Calculated properties

* intermediate in the aqueous cleavage of the Si-O bond of Si(OSiH3)2(NH2)-OSiH3 (a cluster model of silicon oxynitride) by F⁻, 3 further explicit waters, etchant at 1 mol/L, associative path; at this point: adduct: ωB97M-V/SMD//B3LYP-D4 Wiberg index of the scissile Si–O bond to the leaving group 0.54, IAO atomic charge at the Si centre 1.84 e, leaving O atom charge (IAO) -1.02 e, Si-F Wiberg bond order (new bond) 0.43
* first transition state in the aqueous cleavage of the Si-O bond of C6H18O3Si3 (SMILES C[Si]1(C)O[Si](C)(C)[O:2][Si:1](C)(C)O1, between its mapped atoms) by acid hydrolysis with H3O⁺, 3 further explicit waters, etchant at 1 mol/L, associative path; at this point: Si-O forms and H transfer: ωB97M-V/SMD//B3LYP-D4 Wiberg index of the scissile Si–O bond to the leaving group 0.74, IAO atomic charge at the Si centre 1.66 e, leaving O atom charge (IAO) -0.97 e, forming-bond Si–O Wiberg index 0.16
* fourth transition state in the aqueous cleavage of the Si-O bond of SiF3-OSi(OH)3 (a cluster model of SiO2) by water, 3 further explicit waters, in pure water, associative path; at this point: Si-O breaks: ωB97M-V/SMD//B3LYP-D4 Wiberg index of the scissile Si–O bond to the leaving group 0.23, IAO atomic charge at the Si centre 2.06 e, leaving O atom charge (IAO) -0.88 e
* third transition state in the aqueous cleavage of the Si-O bond of Si(OSiH3)(OH)2-OSiH3 (a cluster model of SiO2) by acid hydrolysis with H3O⁺, 3 further explicit waters, etchant at 1 mol/L, associative path; at this point: Si-O breaks and H transfer: ωB97M-V/SMD//B3LYP-D4 Wiberg index of the scissile Si–O bond to the leaving group 0.35, IAO atomic charge at the Si centre 1.90 e, leaving O atom charge (IAO) -0.84 e
* second transition state in the aqueous cleavage of the Si-O bond of SiF3-OB(OH)3⁻ (a cluster model of borosilicate glass) by HF2⁻, 3 further explicit waters, etchant at 1 mol/L, associative path; at this point: Si-O forms and H transfer: ωB97M-V/SMD//B3LYP-D4 (remark: continuum solvation is poor at so high a charge) Wiberg index of the scissile Si–O bond to the leaving group 0.64, IAO atomic charge at the Si centre 2.02 e, leaving O atom charge (IAO) -0.84 e, forming-bond Si–O Wiberg index 0.08
* second transition state in the aqueous cleavage of the Si-O bond of Si(CH3)-O at a corner of the cage Si4O6, whose other corners bear H (a cluster model of a low-k organosilicate) by H3PO4, 3 further explicit waters, etchant at 1 mol/L, associative path; at this point: Si-O breaks and 2 H transfers: ωB97M-V/SMD//B3LYP-D4 Wiberg index of the scissile Si–O bond to the leaving group 0.42, IAO atomic charge at the Si centre 1.73 e, leaving O atom charge (IAO) -1.01 e
* second intermediate in the aqueous cleavage of the Si-O bond of Si(OH)2-O in the ring Si(OH)2O(SiH2O)3 (a cluster model of SiO2) by water (helped by H3PO4), 3 further explicit waters, etchant at 1 mol/L, associative path; at this point: adduct: ωB97M-V/SMD//B3LYP-D4 Wiberg index of the scissile Si–O bond to the leaving group 0.32, IAO atomic charge at the Si centre 1.88 e, leaving O atom charge (IAO) -0.85 e
* TS2 (aqueous Si–O cleavage by OH⁻, Si(OSiH3)2(OCH3)-OSiH3 cluster model of SiO2), 3 further explicit waters, etchant at 1 mol/L, associative path; at this point: Si-O breaks: ωB97M-V/SMD//B3LYP-D4 Wiberg index of the scissile Si–O bond to the leaving group 0.18, IAO atomic charge at the Si centre 1.88 e, leaving O atom charge (IAO) -1.04 e
* the third transition state in the aqueous cleavage of the Si-O bond of Si(OH)3-OAl(OH)2(H2O) (a cluster model of a silicate of Al) by H3PO4, 3 further explicit waters, etchant at 1 mol/L, associative path; at this point: Si-O breaks and 2 H transfers: ωB97M-V/SMD//B3LYP-D4 Wiberg index of the scissile Si–O bond to the leaving group 0.34, IAO atomic charge at the Si centre 1.89 e, leaving O atom charge (IAO) -0.87 e
* the first transition state in the aqueous cleavage of the Si-O bond of Si(OH)3-OSiH3 (a cluster model of SiO2) by acid hydrolysis with H3O⁺, 2 further explicit waters, etchant at 1 mol/L, associative path; at this point: Si-O forms and H transfer: ωB97M-V/SMD//B3LYP-D4 Wiberg index of the scissile Si–O bond to the leaving group 0.50, IAO atomic charge at the Si centre 1.91 e, leaving O atom charge (IAO) -0.87 e, forming-bond Si–O Wiberg index 0.22
* first transition state for cleavage of the Si–O bond in the SiO2 cluster model Si(OH)3-OSi(OH)3 by OH⁻ in aqueous solution, no further explicit waters, etchant at 1 mol/L, associative path; at this point: Si-O forms and H transfer: ωB97M-V/SMD//B3LYP-D4 Wiberg index of the scissile Si–O bond to the leaving group 0.68, IAO atomic charge at the Si centre 1.89 e, leaving O atom charge (IAO) -1.04 e, forming-bond Si–O Wiberg index 0.34
* the intermediate in the aqueous cleavage of the Si-O bond of Si(OH)3-OSiH3 (a cluster model of SiO2) by F⁻, 6 further explicit waters, etchant at 1 mol/L, associative path; at this point: adduct: ωB97M-V/SMD//B3LYP-D4 Wiberg index of the scissile Si–O bond to the leaving group 0.51, IAO atomic charge at the Si centre 1.90 e, leaving O atom charge (IAO) -1.02 e, Si-F Wiberg bond order (new bond) 0.48
* IM2 (aqueous Si–O cleavage by HF2⁻, Si(OSiH3)2(OH)-OSiH3 cluster model of SiO2), 3 further explicit waters, etchant at 1 mol/L, associative path; at this point: adduct: ωB97M-V/SMD//B3LYP-D4 Wiberg index of the scissile Si–O bond to the leaving group 0.39, IAO atomic charge at the Si centre 1.90 e, leaving O atom charge (IAO) -0.87 e, Si-F Wiberg bond order (new bond) 0.50
* third transition state in the aqueous cleavage of the Si-O bond of Si(NH2)2(OH)-OSiH3 (a cluster model of silicon oxynitride) by HF, 3 further explicit waters, etchant at 1 mol/L, associative path; at this point: 3 H transfers: ωB97M-V/SMD//B3LYP-D4 Wiberg index of the scissile Si–O bond to the leaving group 0.58, IAO atomic charge at the Si centre 1.82 e, leaving O atom charge (IAO) -1.04 e
* the first intermediate in the aqueous cleavage of the Si-O bond of SiF3-OSiF3 (a cluster model of SiO2) by HF, 3 further explicit waters, etchant at 1 mol/L, associative path; at this point: adduct: ωB97M-V/SMD//B3LYP-D4 Wiberg index of the scissile Si–O bond to the leaving group 0.63, IAO atomic charge at the Si centre 2.07 e, leaving O atom charge (IAO) -1.02 e
* the first transition state in the aqueous cleavage of the Si-O bond of Si(OH)2F-OH by HF2⁻, 3 further explicit waters, etchant at 1 mol/L, associative path; at this point: Si-F forms and H transfer: ωB97M-V/SMD//B3LYP-D4 Wiberg index of the scissile Si–O bond to the leaving group 0.74, IAO atomic charge at the Si centre 1.96 e, leaving O atom charge (IAO) -0.92 e, forming-bond Si–F Wiberg index 0.19
* second transition state in the aqueous cleavage of the Si-O bond of Si(OH)-O at a bridgehead of the cage Si(OSiH2O)3SiH (a cluster model of SiO2) by H3PO4, 3 further explicit waters, etchant at 1 mol/L, associative path; at this point: Si-O breaks and H transfer: ωB97M-V/SMD//B3LYP-D4 Wiberg index of the scissile Si–O bond to the leaving group 0.40, IAO atomic charge at the Si centre 1.87 e, leaving O atom charge (IAO) -0.91 e
* second transition state of F⁻ attack on the SiO2 model cluster Si(OH)F2-OSiH3 in aqueous solution (Si–O cleavage pathway), 1 further explicit water, etchant at 1 mol/L, associative path; at this point: Si-O breaks and H transfer: ωB97M-V/SMD//B3LYP-D4 Wiberg index of the scissile Si–O bond to the leaving group 0.12, IAO atomic charge at the Si centre 2.09 e, leaving O atom charge (IAO) -1.07 e
* third transition state in the aqueous cleavage of the Si-O bond of Si(NH2)3-OSiH3 (a cluster model of silicon oxynitride) by water, 3 further explicit waters, in pure water, associative path; at this point: H transfer: ωB97M-V/SMD//B3LYP-D4 Wiberg index of the scissile Si–O bond to the leaving group 0.65, IAO atomic charge at the Si centre 1.79 e, leaving O atom charge (IAO) -1.02 e
* the second intermediate in the aqueous cleavage of the Si-O bond of Si(CH3)2(OH)-OSiH3 (a cluster model of a low-k organosilicate) by HF, 3 further explicit waters, etchant at 1 mol/L, associative path; at this point: adduct: ωB97M-V/SMD//B3LYP-D4 Wiberg index of the scissile Si–O bond to the leaving group 0.41, IAO atomic charge at the Si centre 1.71 e, leaving O atom charge (IAO) -0.98 e, Si-F Wiberg bond order (new bond) 0.45
* fifth transition state in the aqueous cleavage of the Si-O bond of SiF3-OAs(OH)2 (a cluster model of arsenic-doped oxide) by HF, 3 further explicit waters, etchant at 1 mol/L, associative path; at this point: Si-O breaks: ωB97M-V/SMD//B3LYP-D4 Wiberg index of the scissile Si–O bond to the leaving group 0.09, IAO atomic charge at the Si centre 2.03 e, leaving O atom charge (IAO) -0.81 e
* the third intermediate in the aqueous cleavage of the Si-O bond of Si(CH2SiH3)(OH)2-OSiH3 (a cluster model of a low-k film or a silane's monolayer) by HF with H3O⁺, 3 further explicit waters, etchant at 1 mol/L, its parts already together, associative path; at this point: adduct: ωB97M-V/SMD//B3LYP-D4 Wiberg index of the scissile Si–O bond to the leaving group 0.36, IAO atomic charge at the Si centre 1.85 e, leaving O atom charge (IAO) -0.85 e, Si-F Wiberg bond order (new bond) 0.53
* first transition state in the aqueous cleavage of the Si-O bond of Si(OH)F2-OSiH3 (a cluster model of SiO2) by HF with acetic acid, 3 further explicit waters, etchant at 1 mol/L, its parts already together, associative path; at this point: Si-F forms: ωB97M-V/SMD//B3LYP-D4 Wiberg index of the scissile Si–O bond to the leaving group 0.75, IAO atomic charge at the Si centre 2.02 e, leaving O atom charge (IAO) -1.02 e, forming-bond Si–F Wiberg index 0.17
* the second transition state in the aqueous cleavage of the Si-O bond of Si(OH)2-O in the ring Si(OH)2O(Si(OH)2O)3 (a cluster model of SiO2) by water, 3 further explicit waters, in pure water, associative path; at this point: H transfer: ωB97M-V/SMD//B3LYP-D4 Wiberg index of the scissile Si–O bond to the leaving group 0.56, IAO atomic charge at the Si centre 1.90 e, leaving O atom charge (IAO) -1.03 e